Q: What does r2SCAN give for Ba3Cu2P4 [C2/m]?
A: The lightness in the CIE L*a*b* color space is 65, the CIELAB a* is 0.00, the b* is -2 and the CIELAB chroma C* is 2.